Tutton salt K₂Cu(SeO₄)₂·6H₂O
functional: r²SCAN
energy above hull: 0.0 meV/atom
cohesive energy: 3.64 eV/atom
density: 2.59 g/cm³